LiTl₂CoF₆ [Fm3̄m] by HSE06 hybrid DFT → computed minimum direct band gap 2.07 eV
chalcopyrite beryllium silicon nitride, temperature: 300 by r2SCAN meta-GGA → lattice thermal conductivity along [001] at 300 K obtained by solving the BTE with r2SCAN force constants 204.60 W/(m·K)
half-Heusler MgAuSn, (110)-oriented surface by r2SCAN meta-GGA → surface energy σ 0.90 J m-2
Y₃Th₆N₈ [P3̄1m], (21̄1̄2)-oriented surface by r2SCAN meta-GGA → surface energy σ 1.08 J m-2
DyTaN₂S [P3m1] by HSE06 hybrid DFT (remark: 4f levels left out) → computed energy gap 1.78 eV
GaSbHBr [P3m1] by r2SCAN with independent particles and HSE06's gap, where absorption reaches 1 per μm → photon energy at α = 1 × 10⁴ cm⁻¹ 1.44 eV
tin tungstate [Pnna], temperature: 300 by r2SCAN+U → lattice thermal conductivity along the most conductive direction at 300 K (BTE, r2SCAN+U) 2.13 W/(m·K), average lattice thermal conductivity of the isotopically pure crystal at 300 K (BTE, r2SCAN+U) 1.92 W/(m·K), four-phonon contribution to the total scattering rate of heat-carrying phonons at 300 K (BTE, r2SCAN+U) 21.2 %, mean free path at which the normalized cumulative κph reaches 0.5 at 300 K in r²SCAN+U BTE calculations 2.0 nm, κL along a at 300 K (BTE, r2SCAN+U) 2.13 W/(m·K), κ_lat,b (300 K, BTE, r²SCAN+U) 1.88 W/(m·K)
HfTe2O6 [P21/c], temperature: 300 by Boltzmann equation in PET-MAD, on a structure that the potential relaxed and DFT didn't → orientationally averaged κph at T = 300 K from the BTE with MLIP force constants 1.16 W/(m·K), κph at 300 K along the most thermally conductive direction, from the BTE using a machine learning potential (MLP) 1.39 W/(m·K), lattice thermal conductivity along the least conductive direction at 300 K (BTE, machine-learned potential) 0.78 W/(m·K), max-to-min anisotropy ratio of the phonon thermal conductivity at 300 K from BTE calculations with a machine-learned force field 1.77, isotropic average of κl at 300 K in the absence of isotopic disorder (MLFF-based Boltzmann transport calculation) 1.16 W/(m·K), avg. phonon linewidth/frequency (300 K, BTE, ML potential) 5.00 %